Ruddlesden-Popper-type Sr₃Zr₂O₇, (001) film at +2% biaxial strain, space group Cmc21, the ideal Ruddlesden-Popper cell's axes a ≤ b, single domain at 0 K and fixed strain by DFT-PBEsol (remark: not checked against measurements; the cell is polar, so this may be a frozen ferroelectric's response) → Tr(ε_static)/3 35.1, static εr perpendicular to the film surface 18.0, static k-value in the a direction 43.6, static κ along the b axis 43.6, static dielectric constant along c 18.0
wz-AlN:Mg,Ti with 8.33% Mg and 8.33% Ti as percentages of all cation sites, (0001) film, +2% biaxial strain, one Al₄₀Mg₄Ti₄N₄₈ SQS by DFT (LDA) (remark: not checked against measurements) → ε⊥^S (static, E ⊥ c) 9.29, static dielectric tensor component ε33 at fixed strain 12.46
amorphous Si2N2O with 1.7 NH2, 3.4 OH and 3.4 NH per nm², C atom (in C5HF6O2, which has no bond to the surface; bonded to H and 2 C) of reacted hexafluoroacetylacetone (enol) (split into C5HF6O2 (with no bond to the surface) and H (on N)), surface coverage 0.85 nm⁻² by HSE06 ΔSCF on r²SCAN+rVV10 geometries (remark: its lab check passed, but had no case like this; one small patch, and a learned potential made the glass; the surface is metastable, as it has a lower form; other products may be lower) → C 1s BE (vs. E_vac of the adsorbate-free surface, one-point calibration to experiment) 288.98 eV
wurtzite AlN with Ca on 16.7% of the cation sites and Ti on 16.7% of the cation sites, (0001) film at 0% biaxial strain, one quasi-random Al32Ca8Ti8N48 cell, single domain by DFT (LDA) (remark: not checked against measurements) → elastic constant C11 286 GPa, elastic constant C12 140 GPa, elastic constant C13 121 GPa, elastic constant C33 230 GPa, elastic constant C44 83 GPa
layered hexagonal (held flat) AlN with Sc on 4.17% of the cation sites, stress-free, one quasi-random Al46Sc2N48 cell by HSE06 on r²SCAN+rVV10 geometries (remark: not checked against measurements) → relative energy with respect to the wurtzite phase 194.3 meV per formula unit
H interstitial near the amorphous SiO₂/amorphous InGaZnO₄ interface, z = 0.6 Å into a-SiO₂ (z = 0 at interface 2), nearest bonded atoms 1 O at q = +1, 1 In and 1 Zn at q = -1 by TASK (remark: one site in one model; one charge is only metastable; includes a wider rearrangement of the stack; its depth differs with its charge; the same calculation in HSE06 missed its lab check) → +1/-1 CTL referenced to the VBM of amorphous InGaZnO₄ 2.68 eV
O-vacancy defect near the interface of an amorphous Al₂O₃ film on amorphous SiO₂, site in the amorphous Al₂O₃ film, 1.2 Å off interface 1, CN = 3 (Al) by TASK (remark: one site in one model; a metastable level in HSE06; a nearby site is lower; a lower state of another sort isn't counted; includes a wider rearrangement of the stack; a lower structure may be missing; the same calculation in HSE06 missed its lab check) → +2/+1 CTL referenced to the VBM of amorphous Al₂O₃ 4.13 eV
amorphous phase of In-Ga-Zn-O with 1:1:4 cation stoichiometry, O atom (neighbours Ga at 1.86 Å (which has 4 O), Zn at 1.97 Å (4 O), In at 2.06 Å (5 O)), quenched, defect-free, sample ID 1 by r²SCAN ΔSCF (remark: not checked against measurements; a learned potential made the glass) → O 1s core-level binding energy shift relative to the O average in the defect-free film 0.04 eV
wurtzite ZnO with Mg on 75% of the cation sites, stress-free, one quasi-random Mg36Zn12O48 cell, uniform polarization reversal through the layered hexagonal structure by r²SCAN+rVV10 → half the switched polarization along c 77.0 μC cm⁻², average relative displacement of anions and cations on polarization reversal 1.121 Å, effective charge per anion over the polarization reversal path -2.01 e
dissociative electron ionisation of an isolated TiF(OH)₂ molecule giving neutral Ti(OH)₂, F⁺ and 2 outgoing electrons by PBE0-D3(BJ)//ωB97X-D3(BJ) (remark: not checked against measurements) → 0 K thermochemical limit for the reaction 23.67 eV
zirconium(III) nitride (ZrN) [Fm-3m], neutral N monovacancy, chemical potentials bounded by the elemental phases or spontaneous vacancy formation, competing compounds not considered by RPBE on r²SCAN geometries (remark: not checked against measurements) → defect formation energy (Zr-rich) 0.00 eV, defect formation energy (N-rich) 1.97 eV
the gas-phase ligand exchange ZnCl2 + Al(CH3)3 → Zn(CH3)Cl + Al(CH3)2Cl by ωB97X-D3(BJ) → 298 K reaction entropy at 1 bar 11.7 J/(mol K), ΔZPE_rxn 2.6 kJ/mol
cleavage of adsorbed SiHI₃ into adsorbed SiI₃ and one H adatom on the Si-terminated (021) face of TiSi₂ in the C49 structure (lattice constants ordered a < c < b) by harmonic transition-state theory on rev-vdW-DF2 (remark: this method missed its lab check on barriers; the surface itself rearranges; an adsorbate has partly split) → common logarithm of the rate constant of the back reaction in s⁻¹ per site, at 300 °C and unit coverages 2.0
amorphous phase of In-Ga-Zn-O with 3:2:1 cation stoichiometry, Ga atom (bonded to 4 O; 3.37 Å from the defect) at an O vacancy (charge +2; the missing O was bonded to 2 In and 1 Ga; nearest metals In at 2.2 Å, Ga at 2.3 Å, In at 2.6 Å, In at 3.0 Å and Ga at 3.4 Å) by DFT-r2SCAN (remark: not checked against measurements; a learned potential made the glass; without the cell's charged background, about 0.2 eV higher per unit of positive charge; with the core hole its sign may differ) → Ga 1s BE shift (initial state only) vs. mean Ga BE of the defect-free film 0.12 eV, initial-state gallium 1s core-electron binding energy minus that of the same atom without the defect -0.03 eV
rutile-type TiO₂ with 2 substitutional Sc on the Ti sublattice and 1 vacancy on the O sublattice per 8-formula-unit cell, most stable of the arrangements considered, (110) epilayer, 0% equibiaxial strain, symmetry Imm2, ideal rutile lattice directions (a ≤ b), one domain at 0 K, strain held constant by r²SCAN+rVV10 with PBEsol's Born charges and ε∞ (remark: this method missed its lab check; for one orientation of the dopants; undoped rutile TiO2 comes out much too soft) → static relative permittivity εr (lowest principal value) 19.1, intermediate principal value of the static permittivity tensor 39.3, largest principal zero-frequency dielectric constant 55.7
Ru(0001) with a quarter monolayer of atomic oxygen adsorbed at hcp hollows in a (2×2) arrangement, Cl atom (bonded to Al, and to Ru of the surface) of intact adsorbed AlCl3, surface coverage 0.99 nm⁻² by RPBE ΔSCF on r²SCAN+rVV10 geometries (remark: not checked against measurements) → chemical shift of the chlorine 2p3/2 binding energy relative to chlorine bonded to aluminum in AlCl₃ vapour, corrected by adding the work function of the adsorbate-free surface -2.50 eV
HfSiO4 [I41/amd], vacancy of O next to a vacancy of O, charge -3, spin 1/2, about C1 symmetry, nucleus: O with 1 Si at 1.71 Å and 2 Hf at 2.08 to 2.17 Å, 3.76 Å from the atom with the most spin by PBEsol on HSE06 geometries → isotropic hyperfine interaction with the oxygen-17 nucleus -23.5 MHz, ¹⁷O anisotropic HFCC A_aniso (A∥ = A_iso + 2A_aniso) -2.58 MHz, atomic spin population (Voronoi partitioning) 0.021 electrons
hydroxylated ZrO₂(-111) in the monoclinic phase, with 4.5 bridging OH/nm², reaction O-H* + HfCl4 → O-HfCl3* + HCl at a full inhibitor layer of trimethoxy(propyl)silane (bound by Si(nPr)(OMe)3 + H* → SiC5H13O2* + CH4O; 2.3 per nm²), less one molecule per cell,, lateral cell area: 1.33 nm² by ωB97M-V//r²SCAN+rVV10 (remark: not checked against measurements) → reaction energy from the separated reactants to the adsorbed products -2.53 eV, reaction energy from the separated reactants to the separated products -2.12 eV
amorphous phase of In-Ga-Zn-O with 3:1:2 cation stoichiometry, O atom (bonded to 1 In and 3 Zn; 2.54 Å from the defect) at interstitial H (charge -1; as H on metal; nearest metals Zn at 1.6 Å, In at 2.1 Å, Zn at 2.6 Å, Zn at 2.7 Å and Zn at 3.1 Å) by LAK on r²SCAN geometries (remark: such values missed their lab check; a learned potential made the glass; usually not the lowest form at this charge) → ¹⁷O quadrupolar coupling constant C_Q -1.48 MHz
[Sb(OH)₃](aq) + H₂O ⇌ [Sb(OH)₄]⁻(aq) + H⁺(aq) by ωB97M-V/SMD//B3LYP-D4 with 12 explicit outer waters (remark: this method missed its lab check; the method's mean absolute error on like measurements is 1.6 log units) → dissociation constant (pKa, 25 °C) 12.2, ΔG°_rxn(25 °C) 69.7 kJ/mol
SnO2 (P42/mnm) with As on 4.17% of the Sn sites (1.1×10²¹ cm⁻³), periodic array of neutral dopants, at the undoped r2SCAN lattice, no spin-orbit coupling by TASK on r²SCAN geometries (remark: not checked against measurements; the mass is rough, as the band is strongly mixed) → band velocity at EF normalised to the undoped value after correction for band folding by the dopant array 0.92
rhombohedral perovskite lanthanum aluminium oxide, Mg atom occupying an Al lattice site, most stable configuration of each charge state by DD-r²SCAN (remark: rough, as the host's stress is far from linear; not checked against measurements) → ΔV_rel (q = +1, EF = EV) 8.6 Å³, relaxation volume for q = +1, EF at the CBM 7.2 Å³
indium zinc oxide (amorphous, 1 In per 3 Zn), Zn atom (bonded to 4 O; 3.49 Å from the defect) at an O vacancy holding one H (charge +1; as H on metal; the missing O was bonded to 1 In and 3 Zn; nearest metals Zn at 1.9 Å, In at 2.1 Å, Zn at 2.3 Å, Zn at 2.8 Å and Zn at 3.2 Å) by DFT-r2SCAN (remark: not checked against measurements; a learned potential made the glass; without the cell's charged background, about 0.2 eV higher per unit of positive charge; with the core hole its sign may differ) → Zn 1s BE shift (initial state only) vs. mean Zn BE of the defect-free film 0.31 eV, initial-state zinc 1s core-electron binding energy minus that of the same atom without the defect 0.06 eV
P21/c Hf₀.₅Zr₀.₅O₂ with 12.5% of the cations replaced by La and 12.5% by Ta, zero external stress, random alloy modelled by one Hf₁₂Zr₁₂La₄Ta₄O₆₄ SQS by DFT-PBEsol (remark: not checked against measurements; the polar phase is strongly distorted) → ΔE relative to the polar Pca2_1 phase -13.0 meV per formula unit